DFT results

With RPBE//rev-vdW-DF2, we obtain for the surface reaction CH2CH(CH)O* + O* ⟶ CH2CH(C)O* + OH* on the Mo(111) slab (remark: not checked against measurements) a reaction energy (each species adsorbed separately) of -0.22 eV. Calculations on the reaction AcOH → OAc* + H* (by O-H scission; AcOH = acetic acid) on amorphous Al2O3 with 7.2 OH/nm² (surface cell area 1.11 nm²) with optB88-vdW//r2SCAN+rVV10 (remark: not checked against measurements; one patch of a glass that a learned potential made; the slab has a lower form) yield a reaction energy (from the separated reactants to the adsorbed products, with the surface annealed) of -1.45 eV. With HSE06-D3(BJ)//r2SCAN+rVV10, we obtain for the reaction Hf(NEtMe)4 → HfC12H32N4(H)* (in which the surface's O-H bond parts, with what it took from the surface in brackets; Hf(NEtMe)4 = tetrakis(ethylmethylamido)hafnium) at a full inhibitor layer of trimethoxy(propyl)silane (bound by Si(nPr)(OMe)3 + H* → SiC5H13O2* + CH4O; 2.5 per nm²) on amorphous HfO2 with 6.7 OH per nm² (1.19 nm² cell) (remark: not checked against measurements; one patch of a glass that a learned potential made; other bonds change too) a reaction energy (from the separated reactants to the adsorbed products) of 0.38 eV. With r2SCAN+rVV10, we obtain for the reaction [C2H5O]* + MoO2Cl2 → Cl* + [C2H5O]MoO2Cl at a full inhibitor layer of ethanol (bound by EtOH + OH* → C2H5O* + H2O; 4.1 per nm²) on amorphous TiO2 with 4.1 OH/nm² (surface cell area 1.46 nm²) (remark: not checked against measurements; one patch of a glass that a learned potential made) a reaction energy (from the separated reactants to the separated products) of 0.00 eV. Calculations on the dissociation of adsorbed Al(N(CH3)2)(acac) into adsorbed Al(N(CH3)2) and adsorbed acac on the Al/Ni-terminated NiAl(110) surface (acac: acetylacetonate) with r2SCAN+rVV10//rev-vdW-DF2 (remark: this method puts whole depositions too far uphill) yield a reaction energy (each species adsorbed separately) of 1.59 eV. Calculations on the etch step (*N)2SiF2 + FNO(g) → (*N)SiF3 + *N(NO) (FNO breaking the Si-N back bond; once the site has reacted with 1 HF) on a-Si3N4 slab carrying 4.3 F and 4.3 NH per nm² of surface (Si center, neighbors before reaction F (1.58 Å), F (1.58 Å), N (1.72 Å) and N (1.74 Å), scission of the 1.72 Å bond, 1.16 nm² cell) with RPBE//r2SCAN+rVV10 (remark: not checked against measurements; its edge-sharing tetrahedra may be unusually reactive; one patch of a glass that a learned potential made; one site of one small amorphous model; the surface is metastable, as it has a lower form) yield a reaction energy (from the separated reactants to the product) of -0.34 eV. Calculations on the reaction Si-O + H2 → Si-H + H-O of one molecule with one Si-O bond in fluorosilicate glass (SiOF) with 7% F (modelled as Si36F8O68) (at one 1.62 Å bond picked for a low transition state, with the attacked Si bonded to 1 F and 3 O, and the leaving O to 2 Si at an angle of 135° to the bond) with r2SCAN on r2SCAN+rVV10 geometries (remark: the same calculation in r2SCAN+rVV10 missed its lab check on reaction energies; the glass is a bond-switching model) yield a reaction energy (from the free gas and the empty glass, negative if favourable) of 0.88 eV. With ωB97M-V//r2SCAN+rVV10, we obtain for the ligand transfer F* + SiCl4 → Cl* + SiFCl3, which hands Cl to the added Al atom (originally bonded to 5 F; already with 2 Cl in place of as many F) on α-AlF3(01-12) with one added AlF3 unit (1.92 nm² cell) (remark: not checked against measurements; a state may be metastable) a reaction energy (from the separated reactants to the separated products, in the surface's lowest form found) of -0.13 eV. Calculations on RuO(OH)(ads) → RuO2(ads) + H(ads) on the Ru(10-15) surface with RPBE//rev-vdW-DF2 (remark: this method puts whole depositions too far uphill) yield a reaction energy (each species adsorbed separately) of -0.26 eV. With rev-vdW-DF2, we obtain for the elementary step SiCl3CH3* + * → CH3* + SiCl3* on tetragonal MoSi2(112) with Si termination (remark: not checked against measurements) a reaction energy (each species adsorbed separately) of -1.07 eV. Calculations on the reaction HfCl4 → HfCl3* + Cl* at a full inhibitor layer of butyl(dimethylamino)dimethylsilane (bound by SiMe2(nBu)(NMe2) → SiC8H20N* + ½ H2; 1.3 per nm²) on Cu(111) (clean surface) (surface cell area 1.48 nm²) with optB88-vdW//r2SCAN+rVV10 (remark: not checked against measurements) yield a reaction energy (from the separated reactants to the adsorbed products) of -0.61 eV. Calculations on the formation of SiCl2* and iPr-amd* from SiCl2N(C(CH3)(NCH(CH3)2))(CH(CH3)2)* on the CoSi(100) surface terminated by Co and Si atoms (iPr-amd: N,N'-diisopropylacetamidinate) with optB88-vdW//rev-vdW-DF2 (remark: not checked against measurements) yield a reaction energy (each species adsorbed separately) of -0.03 eV. With optB88-vdW//rev-vdW-DF2, we obtain for the reaction H2* → 2 H* on Si-terminated HfSi(210) (axes b < c < a) (remark: not checked against measurements) a reaction energy (each species adsorbed separately) of -0.05 eV. With RPBE//rev-vdW-DF2, we obtain for the reaction CH3N* → CH3* + N* on W(110) (remark: not checked against measurements) a reaction energy (each species adsorbed separately) of -0.41 eV. With RPBE//rev-vdW-DF2, we obtain for the surface reaction CH3CH* + O* ⟶ CH3C* + OH* on the Ni(111) slab (remark: not checked against measurements) a reaction energy (each species adsorbed separately) of -0.41 eV. With RPBE//rev-vdW-DF2, we obtain for *Al(C2H5)2F → *Al(C2H5)2 + *F on the Al/Rh-terminated RhAl(110) facet (remark: this method puts whole depositions too far uphill) a reaction energy (each species adsorbed separately) of 0.67 eV. With r2SCAN+rVV10, we obtain for the reaction O-[C5H13O2Si]* + MoCl5 → O-MoCl4* + [C5H13O2Si]Cl at a full inhibitor layer of trimethoxy(propyl)silane (bound by Si(nPr)(OMe)3 + H* → SiC5H13O2* + CH4O; 2.8 per nm²) on amorphous SiO2 with 4.1 OH/nm² (surface cell area 1.45 nm²) (remark: not checked against measurements; one patch of a glass that a learned potential made; the separated products may be too high; the slab has a lower form) a reaction energy (from the separated reactants to the separated products) of -0.26 eV. With optB88-vdW//r2SCAN+rVV10, we obtain for the reaction RuCp2 → Ru(C5H5)* + C5H5* (RuCp2 = bis(cyclopentadienyl)ruthenium) on amorphous Ta2O5 with 4.7 OH per nm² (1.27 nm² cell) (remark: not checked against measurements; one patch of a glass that a learned potential made; the slab has a lower form) a reaction energy (from the separated reactants to the adsorbed products) of 0.81 eV. With optB88-vdW//rev-vdW-DF2, we obtain for the reaction NH3* + O* → NH2* + OH* on Ir(211) (remark: not checked against measurements) a reaction energy (each species adsorbed separately) of -0.30 eV. Calculations on the surface step Ti(CH3)2* + H* ⟶ Ti(CH3)* + CH4* on C54-type TiSi2(111) terminated by Si with optB88-vdW//rev-vdW-DF2 (remark: this method puts whole depositions too far uphill) yield a reaction energy (each species adsorbed separately) of -0.52 eV. With RPBE//rev-vdW-DF2, we obtain for the reaction cyclo[CH2CH2CH2CHCHCH]* → chd* + H* on Al-terminated Al3Ti(110) (chd: 1,3-cyclohexadiene) (remark: not checked against measurements) a reaction energy (each species adsorbed separately) of 0.84 eV. With r2SCAN+rVV10//rev-vdW-DF2, we obtain for the Al(CH3)3I + ScI2 → Al(CH3)2I + Sc(CH3)I2 reaction with all species adsorbed on Al/Sc-terminated Al3Sc(111) (remark: this method puts whole depositions too far uphill; an adsorbate has partly split) a reaction energy (each species adsorbed separately) of -0.59 eV. With rev-vdW-DF2, we obtain for SiHBr3(ads) → SiBr3(ads) + H(ads) on Si-terminated Mo3Si(110) (remark: not checked against measurements) a reaction energy (each species adsorbed separately) of -1.19 eV. Calculations on the CH3CH(CH3)CH3* → CH3CH(CH2)CH3* + H* step on the Al-terminated γ-TiAl(110) slab with rev-vdW-DF2 (remark: not checked against measurements) yield a reaction energy (each species adsorbed separately) of 0.22 eV.